{"compound": "hexagonal pentatitanium trisilicide", "space_group": "No. 193", "system": "C interstitial, most stable position, C coordination: 6 Ti", "method": "r2SCAN", "vibrational energy ħω of C in the fixed host (lowest of three modes) [meV]": 63, "vibrational energy ħω of C in the fixed host (middle of three modes) [meV]": 65, "vibrational energy ħω of C in the fixed host (highest of three modes) [meV]": 65}